DFT results

| Formula | Symmetry | System | experimental value | Method | Remark | Result |
|---|---|---|---|---|---|---|
| Ca2MgCoRh | C2/c | - | - | r2SCAN | doubtful | maximum zone-centre vibrational frequency of the computational cell 305.3 cm-1 |
| Pd4Ag5Sn3 | P3m1 | - | - | HSE12 | - | DOS near E_F (about ±0.4 eV) 0.267 states/eV per atom |
| NaHgPS4 | I-4 | (100) surface, 15.9 Å film | - | HISS | doubtful: the cells may differ in a second way, such as a distortion that only some of them made, so their differences needn't come from the stated change | calculated min. direct gap 3.911 eV |
| NbTi2Te5Se | Cm | - | - | r2SCAN+SOC | - | DOS near E_F (about ±0.4 eV) 0.535 states/eV per atom |
| Si2CGe | Cmm2 | neutral Ge vacancy (site 2 of 2), 32-atom cell, from the pure elements | - | optB88-vdW | doubtful: it includes the strain energy of another functional's geometry | formation enthalpy 0.22 eV |
| Zr2WGe2 | P4/mbm | (100) surface plane, 6.8 Å film | - | TASK | - | DOS near E_F (about ±0.2 eV) 0.765 states/eV per atom |
| Ba3Ir4In4 | I-42m | In_Ir (q = 0) center, 33-atom cell | - | r2SCAN | - | DOS near E_F (about ±0.4 eV) 0.612 states/eV per atom |
| In2SeS | Imm2 | atomically thin sheet, 1 layer | - | r2SCAN+rVV10 | - | calculated band gap E_g 2.15 eV |
| Rb2RuI6 | Fm-3m | - | - | PBEsol+DMFT | - | calculated band gap E_g 0.38 eV |
| YHSe2 | - | neutral Y vacancy in a sheet, 32-atom cell, from the pure elements | - | PBEsol | - | formation enthalpy 7.27 eV |
| Y5Rh2Pd | Fmmm | Y_Rh (q = 0) center, 32-atom cell, from the pure elements | - | r2SCAN | - | formation enthalpy 4.27 eV |
| Pt2Ni6Ge3Si5 | Pm | V_Ni (q = 0) center (site 5 of 6), 32-atom cell | - | r2SCAN | - | DOS near E_F (about ±0.4 eV) 0.300 states/eV per atom |
| Sr5CaZn4 | P4/mmm | (101) surface plane, 11.3 Å film | - | PBEsol | - | calculated band gap E_g 0.00 eV |
| Sc4Ni2ZnGa | R-3m | - | - | r2SCAN+rVV10 | - | DOS near E_F (about ±0.4 eV) 0.640 states/eV per atom |
| Nb2Mo6CN7 | P3m1 | P_N center (site 6 of 7), 3.57% P | - | PBEsol | doubtful: the cells may differ in a second way, such as a distortion that only some of them made, so their differences needn't come from the stated change | DOS near E_F (about ±0.4 eV) 0.324 states/eV per atom |
| Nb5MoC6 | P-62m | - | - | OFR2 | - | formation enthalpy -0.28 eV atom⁻¹ |
| Sc3Ru2Co | P4/mmm | (101) surface plane, 11.9 Å film | - | HSE06 | doubtful: it includes the strain energy of another functional's geometry | surface energy σ 2.35 J/m^2 |
| Pd2Au3In3 | P31m | Pd_In (q = 0) center, 24-atom cell, from the pure elements | - | r2SCAN | - | formation enthalpy 0.52 eV |
| GeS2 | Fdd2 | Rh_Ge center (site 2 of 2), 1 in 12 | - | r2SCAN | - | total magnetization of the cell 1 Bohr magnetons; maximum atom-resolved spin moment 0.362 Bohr magnetons |
| Pt9ZnIn2 | P4/mmm | In_Pt (q = 0) center (site 3 of 4), 24-atom cell | - | OFR2 | - | DOS near E_F (about ±0.4 eV) 0.592 states/eV per atom |
| Cd4HgO5 | C2/m | (100) surface plane, 4.8 Å film | - | optPBE-vdW | - | electron affinity χ 4.71 eV |
| Ta2Te3 | - | neutral Ta vacancy (11-fold site) in a sheet, 30-atom cell, Ta-rich | - | r2SCAN | - | formation enthalpy 1.36 eV |
| L12 PtCu3 | - | Mo_Cu center, 1 in 24 | - | rev-vdW-DF2 | - | DOS near E_F (about ±0.4 eV) 0.399 states/eV per atom |
| NbMo3S2Se6 | P3m1 | Mo_i (q = 0) center, 36-atom cell, from the pure elements | - | vdW-DF-cx | doubtful: it includes the strain energy of another functional's geometry | formation enthalpy 1.60 eV |
| LaOAt | - | V_At (q = 0) center in a sheet, 24-atom cell | - | PBEsol | - | total magnetization of the cell 1 Bohr magnetons; maximum atom-resolved spin moment 0.054 Bohr magnetons |
| Hf2CoNiSi2Ge2 | Pm | - | - | HSE06 | - | calculated band gap E_g 0.00 eV |
| V7Cr | I4/mmm | (100) surface, 8.3 Å film | - | PET-OMat-S (machine-learned potential) | - | surface energy σ 2.46 J/m^2 |
| KTaO3 | Pm-3m | - | band gap 3.6 eV (perovskite) | HISS | - | calculated width of the largest electronic gap close to E_F 4.315 eV; calculated highest occupied to lowest unoccupied eigenvalue gap 4.315 eV |
| Ag2HgI4 | I-4 | neutral Ag vacancy (site 2 of 2), 35-atom cell, from the pure elements | - | PBEsol | - | formation enthalpy 0.79 eV |
| Mg2Ni3B | R-3m | neutral B-on-Ni antisite, 24-atom cell | - | AM05 | - | DOS near E_F (about ±0.4 eV) 0.416 states/eV per atom |
| Ca2IrRhGe4 | Amm2 | - | - | r2SCAN | - | cell parameter a 6.888 angstrom; lattice parameter b 4.115 angstrom; cell length c 10.72 angstrom |
| InAlGa2P3As | Pm | - | - | HSE12 | - | m_e* 0.14 m₀ |